BBr₃ on W(110) / detailed balance with unit sticking on r2SCAN+rVV10//rev-vdW-DF2 (remark: the same calculation in rev-vdW-DF2 missed its lab check on binding energies; some starts fell apart, so it may be short-lived) / log10 of the desorption rate constant in s⁻¹ at 200 °C 7.1 / log10 of the desorption rate constant in s⁻¹ at 300 °C 8.6 / log10 of the desorption rate constant in s⁻¹ at 400 °C 9.7
LuPb₃ (#221), r2SCAN structure / HSE06 + Boltzmann transport with a constant mean free path (remark: the same calculation in r2SCAN missed its lab check) / ordinary Hall effect (OHE) coefficient at 295 K (weak field, negative for electrons) 2.50 ×10⁻¹⁰ m³/C
reaction CH₂=CHCN(g) → CHCHCN(g) + H(g), parent molecule: acrylonitrile / r2SCAN-D4//ωB97X-D3(BJ) (remark: not checked against measurements) / D_0 4.60 eV
the reactant complex of the gas-phase reaction Al(CH3)3 + SiF(OH)(OSiH3)2 → Al(OSiF(OSiH3)2)(CH3)2 + CH4, singlet; second reactant: a molecular model of a silanol beside a fluoride; surface modeled: silica / ωB97X-D3(BJ) / H-C internuclear distance for the bond formed in going from reactants to products 2.78 Å / H-C MBO (bond formed on reaction) 0.00
reaction Mo(PhEt)* + O* → Mo(cyclo[C(CHCH3)CHCHCHCHCH])* + OH* on Mo(321), PhEt: ethylbenzene / harmonic transition-state theory on rev-vdW-DF2 (remark: this method missed its lab check on barriers) / lg(kf/s⁻¹) at 200 °C, site-normalised, unit coverages -4.0 / lg(kf/s⁻¹) at 300 °C, site-normalised, unit coverages -1.0 / lg(kf/s⁻¹) at 400 °C, site-normalised, unit coverages 1.1 / base-10 logarithm of the per-site reverse rate constant in s⁻¹ at 300 °C and unit coverages 1.0
(001)-oriented SrRuO₃/P4mm-BaTiO₃/SrRuO₃ heterostructure with RuO₂-terminated electrodes under short-circuit boundary conditions, 17 cation planes thick, ending in BaO, cubic perovskite SrRuO3 strained to fit the film, abrupt single-domain model, with Pb in place of all the outermost cations at its top interface, polarized toward the top interface, at the interface that the polarization points toward / r2SCAN+rVV10 (remark: not checked against measurements) / distance along the interface normal from the film's last cations to the 1st electrode layer 1.90 Å / buckling Δz of the first electrode plane 0.03 Å / σ_Bader (electrode half next to the interface) -1.63 e/nm² / mean Bader charge on the outermost oxygen atoms of the film -1.14 e / maximum height of the film's O atoms above its outermost cation plane -0.08 Å
C2/m β-Ga₂O₃ with 1.67% Ta substitution on the Ga sublattice (6.3×10²⁰ dopants/cm³), periodic array of neutral dopants, site beside 6 O, at the undoped r2SCAN lattice, no spin-orbit coupling / TASK on r2SCAN geometries (remark: not checked against measurements) / EV(doped) − EV(undoped) with the host cores aligned -0.032 eV / spectral weight retained by the valence band edge 97 % / Ta character of the VBM 0.0 % / energy of the minority-spin valence band edge relative to the majority-spin edge 0.000 eV / doping-induced conduction band edge shift (aligned at the host cores) 0.002 eV / Bloch character retained by the conduction band edge 95 %
corundum (Al₂O₃), Zn substitutional on Al (ZnAl), charge -1, no free-carrier scattering, 1e20 defects/cm³ / PBEsol (partly with r2SCAN force constants) + T-matrix and Boltzmann transport (remark: the same calculation in r2SCAN missed its lab check on dopants that give free carriers; the defect's scattering is probably a little low) / average inverse phonon lifetime due to defects at 2 THz 0.43 ns⁻¹ / average inverse phonon lifetime due to defects at 3 THz 4.1 ns⁻¹ / average inverse phonon lifetime due to defects at 4 THz 82 ns⁻¹ / average inverse phonon lifetime due to defects at 6 THz 120 ns⁻¹ / average inverse phonon lifetime due to defects at 8 THz 82 ns⁻¹ / average inverse phonon lifetime due to defects at 12 THz 100 ns⁻¹
As dangling bond (backed by one As, one Ga and one In) with S in place of the As near the interface of Al2O3 on As-terminated In0.5Ga0.5As(001), 0.9 Å into the In0.5Ga0.5As from interface 1, the upper As-terminated (001) face of In0.5Ga0.5As against Al2O3 / TASK (remark: one site in one model; one charge is only metastable; includes a wider rearrangement of the stack; the same calculation in HSE06 missed its lab check) / ε(-1/-2) − E_VBM, In₀.₅Ga₀.₅As -0.17 eV
F loss from SiF₃* to give SiF₂* and F* on the Si-terminated (101̄1) facet of hexagonal-phase MoSi₂ / optB88-vdW//rev-vdW-DF2 (remark: the same calculation in rev-vdW-DF2 missed its lab check) / Ea from the adsorbed reactant 0.08 eV
Pca2₁ HfO₂ with 6.25% Al on cation sites, compensated by vacancies on 1.56% of O sites, (001) film at -2% biaxial strain, one quasi-random Hf30Al2O63 cell, single domain, axis 1 the long one and 3 along the polarization as counted from fluorite / PBEsol (remark: not checked against measurements) / piezoelectric constant e33 -0.40 C/m2 / piezoelectric constant e31 -0.34 C/m2 / piezoelectric constant e32 -1.38 C/m2 / piezoelectric constant e15 0.07 C/m2 / piezoelectric constant e24 1.03 C/m2
Si–Si bond cleavage in the silicon cluster model Si(SiH₃)F₂-SiH₃ by aqueous HO₂⁻ with the O–O bond left intact, 3 further explicit waters, etchant at 1 mol/L, associative path / LC-ωPBE-D3(BJ)/SMD//B3LYP-D4 (remark: this method missed its lab check; no saddle was found, so a constrained structure stands in for it) / ΔG of TS1 for Si-O bond formation at 25 °C with respect to the separate reactants 21.4 kJ/mol
process e⁻ + Hf(NCO)₂ → Hf(NCO)⁻ + NCO (DEA, gas phase) / CCSD(T)//ωB97X-D3(BJ) (remark: not checked against measurements) / thermochemical threshold Eth(0 K) 4.89 eV
reaction CF₃CF=CHF(g) → CF₃CFCF(g) + H(g), parent molecule: (Z)-1,2,3,3,3-pentafluoropropene / r2SCAN-D4//ωB97X-D3(BJ) (remark: not checked against measurements) / D_0 4.72 eV
initially bare AlN(10-10), after adsorbing 3.2 HCl per nm², removal of one surface atom as NH3(g), 0.93 nm² cell / rev-vdW-DF2//r2SCAN+rVV10 (remark: not checked against measurements; an upper bound) / removal energy at the easiest site found, with any ligands taken from the surface 5.67 eV
HfO₂ (polar orthorhombic, No. 29) doped with Y and Nb on 12.5% and 12.5% of the cation sites respectively, stress-free, one quasi-random Hf24Y4Nb4O64 cell, lowest unconstrained path found for polarization reversal in 32 formula units / HSE06 on r2SCAN+rVV10 geometries (remark: not checked against measurements) / ΔEsw (switching barrier) 26.5 meV per formula unit